Computed values

We ran r2SCAN+rVV10 on tetrakis(dimethylamido)zirconium adsorbed on a full inhibitor layer of (dimethylamino)trimethylsilane (bound by SiMe3(NMe2) → SiC5H14N* + ½ H2; 2.0 per nm²) on clean W(110) (in-plane cell area 1.48 nm²) and found that its smallest separation between an Zr atom of the molecule and an H atom of an inhibitor is 3.25 Å, its precursor Zr height above the top non-hydrogen atom of the undisturbed layer is 2.4 Å and its q_Bader of the adsorbed molecule is 0.00 e.